Simulation summary

harmonic transition-state theory on rev-vdW-DF2 gives the reaction AlH2I* → AlH2* + I* on Mo(110) (remark: this method missed its lab check on barriers) a log10 of the reverse rate coefficient in s⁻¹ per surface site at 300 °C, for unit coverages of the reacting species of 9.9 and a log10 of the fraction of gas-phase collisions with the surface that lead to reaction at 300 °C of 0.0. harmonic transition-state theory on optB88-vdW//rev-vdW-DF2 predicts that scission of surface-bound Al(CH3)Cl2 into surface-bound AlCl2 and CH3 on Ru(0001) (remark: the same calculation in rev-vdW-DF2 missed its lab check on barriers; no saddle, as the path falls straight to the products) has a log10 of the reverse rate coefficient in s⁻¹ per surface site at 300 °C, for unit coverages of the reacting species of 10.2 and a log10 of the fraction of gas-phase collisions with the surface that lead to reaction at 300 °C of 0.0. harmonic transition-state theory on r2SCAN+rVV10//rev-vdW-DF2 gives the reaction Ti(N(CH3)2)4* → Ti(N(CH3)2)3* + N(CH3)2* on Si-terminated C54-TiSi2(111) precovered with 8.8 Si per nm² (A = 1.82 nm²) (remark: the same calculation in rev-vdW-DF2 missed its lab check on clean surfaces' barriers; the surface itself rearranges; the barrier may be far too high, as the path may not begin at the reactant's lowest pose; the search may have missed a lower arrangement of the layer; DFT didn't follow the whole path) a log10 of the reverse rate coefficient in s⁻¹ per surface site at 300 °C, for unit coverages of the reacting species of -0.2. harmonic transition-state theory on optB88-vdW//rev-vdW-DF2 predicts that O2* → 2 O* on the Si-terminated (112) surface of tetragonal MoSi2 with 7.3 preadsorbed O atoms per nm² (A = 1.24 nm²) (remark: the same calculation in rev-vdW-DF2 missed its lab check on clean surfaces' barriers; the surface itself rearranges; the layer rearranges into a lower form than its reference; the layer has a lower arrangement that the search missed; counts from the reactant's rearranged layer; the top may be too high, as its layer is in a higher form than the reactant's; may include a further rebuilding of the surface) has a log10 of the reverse rate coefficient in s⁻¹ per surface site at 300 °C, for unit coverages of the reacting species of -40.3.